Li2FeSnO4 (#15) / r2SCAN+U / volume per atom 10 Å3/atom
Cs2NiSb2 (#74) / r2SCAN meta-GGA / ρ_calc 2.85 g/cm³ / energy above the convex hull of competing phases 124 meV per atom / E_coh per atom 2.59 eV atom⁻¹
CaBiS2Cl (#62) / r2SCAN+rVV10 / ρ_calc 4.52 g/cm³ / E_coh per atom 4.00 eV atom⁻¹
Rb2MoCl4 (P4/mmm) / r2SCAN+U+rVV10 / maximum magnetic moment on an individual atom 2.66 Bohr magnetons / saturation magnetization 0.00 T / E(lowest non-FM order) − E(FM) -70 meV per magnetic atom